Computed values

At the r2SCAN+rVV10 level, trigonal ordered MoSe1.5Te0.5 (space group P-3m1, No. 164) (remark: doubtful: it includes the strain energy of another functional's geometry) shows a relative energy taking the P3m1 atomic ordering with 6% unlike-species pairs as zero of 1.136 meV per atom.